the gas-phase dissociation ZnH(NMe2) → ZnH + NMe2 by B2GP-PLYP-D3(BJ)//ωB97X-D3(BJ) (remark: not checked against measurements) → BDE at 0 K 3.01 eV
isolated neutral Xe–Tl diatomic system, unrestricted formalism, lowest electronic state obtained by scalar-relativistic MP2 (remark: unlike r2SCAN's) → net number of unpaired spins at a separation of 0.6 Å 1